Simulation summary

Pd2NiSn4 (No. 166), Ga substitutional on Sn (GaSn) (7-fold site), substitution level 1/16 / MS-PBEl / DOS near E_F (about ±0.4 eV): 0.362 states/eV per atom
Co5Pd2Ni (R3m), Al substituting for Co (site 2 of 5), 5% Al / r2SCAN meta-GGA / DOS near E_F (about ±0.4 eV): 0.952 states/eV per atom / spin polarisation near the Fermi level: -68.00 % / largest on-site spin moment: 1.954 μ_B
C11b HfPd2 / HSE06 hybrid DFT / DOS near E_F (about ±0.4 eV): 0.437 states/eV per atom
ScTi2Ni3 (No. 123) / GGA-PBEsol / DOS near E_F (about ±0.4 eV): 1.073 states/eV per atom
PdNiGe2 (No. 11), Ga substitutional on Ge (GaGe) (8-fold site), Ga doping level: 25% / GGA-PBEsol / DOS near E_F (about ±0.4 eV): 0.294 states/eV per atom
Ca2Ir4ZnSi3 (P-4m2) / DFT-LDA / DOS near E_F (about ±0.4 eV): 0.352 states/eV per atom
ThRuSi3 (No. 107), neutral antisite Ru on the Th sublattice (RuTh), 25-atom host supercell / r2SCAN+SOC / DOS near E_F (about ±0.4 eV): 0.352 states/eV per atom
YCuP (No. 194) / mBEEF / DOS near E_F (about ±0.4 eV): 0.428 states/eV per atom